| Formula | Space group | Case | Method | Remark | Result |
|---|---|---|---|---|---|
| BaSrO₈ | P2/m | 2 + 2 superlattice | DFT (r2SCAN) | doubtful: the cells may differ in a second way, such as a distortion that only some of them made, so their differences needn't come from the stated change | density of states within about 0.4 eV of the Fermi level 0.780 states/eV per atom |
| Nb6CoRh | P-4m2 | 2 + 2 superlattice | r²SCAN+rVV10 | - | density of states within about 0.4 eV of the Fermi level 0.859 states/eV per atom |
| AgCuAuBr₄ | I4̄ | - | WC | - | density of states within about 0.4 eV of the Fermi level 0.759 states/eV per atom |
| Ti₂Co₃Ir₃ | R3̄m | 2 + 2 superlattice | DFT (r2SCAN) | - | density of states within about 0.4 eV of the Fermi level 0.659 states/eV per atom; spin polarisation near the Fermi level -43.69 %; largest spin moment on one atom 1.751 μB |
| TiNiIn | P63/mmc | - | DFT (LDA) | - | density of states within about 0.4 eV of the Fermi level 0.810 states/eV per atom |
| 3R-NbS2 | R3m | - | rev-vdW-DF2 | - | density of states within about 0.4 eV of the Fermi level 0.721 states/eV per atom |
| W₃Pb | Pm3̄n | - | DFT (r2SCAN) | - | density of states within about 0.4 eV of the Fermi level 0.557 states/eV per atom |
| Mg2Cd4AlGa | C2/m | 2 + 2 superlattice | DFT (PBEsol) | doubtful: the cells may differ in a second way, such as a distortion that only some of them made, so their differences needn't come from the stated change | density of states within about 0.4 eV of the Fermi level 0.295 states/eV per atom |
| CuIrAl₄ | P4/mmm | 1 + 1 superlattice | DFT (LDA) | - | density of states within about 0.4 eV of the Fermi level 0.406 states/eV per atom |
| TiWMn | I4mm | - | SCAN | - | density of states within about 0.4 eV of the Fermi level 0.454 states/eV per atom |
| Pt₂Ag₅Au₅ | Pmmm | 1 + 1 superlattice | rSCAN | - | density of states within about 0.4 eV of the Fermi level 0.342 states/eV per atom |
| Co₂NiCuAl₂In₂ | Pm | 2 + 2 superlattice | hybrid DFT (HSE06) | - | density of states within about 0.4 eV of the Fermi level 0.240 states/eV per atom; spin polarisation near the Fermi level -21.34 %; largest spin moment on one atom 1.682 μB |
| Ti₆TeS | C2/m | 2 + 2 superlattice | r²SCAN+SOC | - | density of states within about 0.4 eV of the Fermi level 0.820 states/eV per atom |
| PbSiGe₆C₂ | Pmm2 | 2 + 2 superlattice | DFT (r2SCAN) | doubtful | density of states within about 0.4 eV of the Fermi level 0.197 states/eV per atom |
| beta-V2N | P-31m | - | TASK | - | density of states within about 0.4 eV of the Fermi level 0.542 states/eV per atom |
| 1T-palladium diselenide | - | - | optB88-vdW | - | density of states within about 0.4 eV of the Fermi level 0.420 states/eV per atom; shear modulus (Hill average) 21.72 GPa; Young's modulus (Hill average) 57.55 GPa; elastic constant C11 127.8 GPa; elastic constant C12 49.26 GPa; elastic constant C13 34.88 GPa |
| Fe₂RuRhPt₂ | P4mm | 1 + 1 superlattice | v2-sregTM | not the ground state | density of states within about 0.4 eV of the Fermi level 1.073 states/eV per atom; spin polarisation near the Fermi level 3.35 %; largest spin moment on one atom 2.856 μB |
| Co₄Ag₂AlSn | P4/mmm | 1 + 1 superlattice | DFT (r2SCAN) | doubtful: it relaxed to a cell whose proportions differ from the given one's by over 8% | density of states within about 0.4 eV of the Fermi level 0.571 states/eV per atom; spin polarisation near the Fermi level -40.28 %; largest spin moment on one atom 1.579 μB; orbital moment of the most magnetic element 0.082 μB |
| ω-Ta | P6/mmm | - | SCAN | - | density of states within about 0.4 eV of the Fermi level 0.975 states/eV per atom |
| TaNbAu₆Zn₄ | P4/mmm | 1 + 1 superlattice | DFT (r2SCAN) | - | density of states within about 0.4 eV of the Fermi level 0.387 states/eV per atom |
| ZrTiSeTe₃ | Pm | - | M11-L | - | density of states within about 0.4 eV of the Fermi level 0.376 states/eV per atom |
| NbVRu3Ge2 | R3m | 1 + 1 superlattice | DFT (PBEsol) | - | density of states within about 0.4 eV of the Fermi level 0.278 states/eV per atom |
| IrSn₄ | Ccce | - | DFT (PBEsol) | - | density of states within about 0.4 eV of the Fermi level 0.372 states/eV per atom |
| vanadium(IV) selenide (VSe₂) | P3̄m1 | - | r²SCAN+SOC | not the ground state; doubtful | density of states within about 0.4 eV of the Fermi level 0.645 states/eV per atom |
| TaRh2Ni | Amm2 | - | r²SCAN-L | doubtful: the average over energy may be far from the value at the Fermi level itself, and can even change the other way | density of states within about 0.4 eV of the Fermi level 0.722 states/eV per atom |
| Hf₂Ru₂SiGe | P6̄m2 | 1 + 1 superlattice | hybrid DFT (HSE06) | - | density of states within about 0.4 eV of the Fermi level 0.452 states/eV per atom |
| Zr8NiPtAlGa | P422 | 1 + 1 superlattice | hybrid DFT (HSE06) | - | density of states within about 0.4 eV of the Fermi level 0.932 states/eV per atom |
| Ba₂AgIrS₄ | Amm2 | 2 + 2 superlattice | HSE12+SOC | - | density of states within about 0.4 eV of the Fermi level 0.195 states/eV per atom |
| Y3ZrIr2Rh2 | P4mm | 2 + 2 superlattice | DFT (r2SCAN) | - | density of states within about 0.4 eV of the Fermi level 0.489 states/eV per atom |
| CdSbP | R3m | - | DFT (LDA) | - | density of states within about 0.4 eV of the Fermi level 0.349 states/eV per atom |
| ZnPd₃ | P6₃/mmc | - | DFT (r2SCAN) | - | density of states within about 0.4 eV of the Fermi level 0.818 states/eV per atom |
| Zr₆MnInBi | P6̄ | - | revTPSS | - | density of states within about 0.4 eV of the Fermi level 1.087 states/eV per atom |